DFT results

Within r²SCAN, trigonal Cd2HgZnTe4 (space group P3m1) is found to have a harmonic average of the effective mass of holes over crystal directions of 0.157 m_0.

trigonal KGaPH (space group P3m1) was studied in LDA, where its harmonic average of the effective mass of holes over crystal directions equals 0.494 m_0, its modulus of rigidity (Hill average) equals 28.43 GPa, its isotropic Young's modulus in the Voigt–Reuss–Hill (VRH) scheme equals 69.70 GPa, its elastic constant C11 equals 116.6 GPa and its elastic constant C12 equals 31.65 GPa.

Within optB88-vdW, trigonal TiP2O6F2 (space group P-3m1) (remark: doubtful) is found to have a harmonic average of the effective mass of holes over crystal directions of 1.992 m_0.

Within LMBJ, SrAlGaS4 (space group I222) (remark: doubtful) is found to have a harmonic average of the effective mass of holes over crystal directions of 1.076 m_0.

Within GGA-PBEsol, tetragonal CuAuAl2S4 (space group I-4) is found to have a harmonic average of the effective mass of holes over crystal directions of 0.702 m_0, a modulus of rigidity (Hill average) of 22.85 GPa, an isotropic Young's modulus in the Voigt–Reuss–Hill (VRH) scheme of 63.11 GPa, a highest Γ-point phonon frequency of the simulation cell of 449.8 cm^-1, a Voigt-Reuss-Hill Poisson ratio ν_VRH of 0.381 and an aggregate compressional wave velocity VP of 4.976 km/s.

Within r²SCAN, trigonal InAl3As3Sb (space group P3m1) is found to have a harmonic average of the effective mass of holes over crystal directions of 0.247 m_0.

Within GGA-PBEsol, CsRb4I5 (space group Immm) is found to have a harmonic average of the effective mass of holes over crystal directions of 1.080 m_0, a modulus of rigidity (Hill average) of 5.07 GPa, an isotropic Young's modulus in the Voigt–Reuss–Hill (VRH) scheme of 13.14 GPa, a Voigt-Reuss-Hill Poisson ratio ν_VRH of 0.297, an aggregate compressional wave velocity VP of 2.181 km/s and a transverse elastic wave velocity in the polycrystal of 1.173 km/s.

trigonal TiSi5C6 (space group P3m1) was studied in GGA-PBEsol, where its harmonic average of the effective mass of holes over crystal directions equals 0.799 m_0.

Within r²SCAN, YScAg2S4 (space group Cmm2) is found to have a harmonic average of the effective mass of holes over crystal directions of 0.624 m_0, a highest Γ-point phonon frequency of the simulation cell of 318.9 cm^-1 and a ΔH_mix relative to YAgS2 (P-421m) and ScAgS2 (P-421m) of 4.942 meV per atom.

Within GGA-PBEsol, tetragonal CsIn4Cl5 (space group I4/m) is found to have a harmonic average of the effective mass of holes over crystal directions of 0.647 m_0.

RbAu2PSe4 (space group I222) was studied in GGA-PBEsol, where its harmonic average of the effective mass of holes over crystal directions equals 0.459 m_0.

rhombohedral RbCa2O6At (space group R-3) was studied in GGA-PBEsol (remark: doubtful), where its harmonic average of the effective mass of holes over crystal directions equals 3.185 m_0.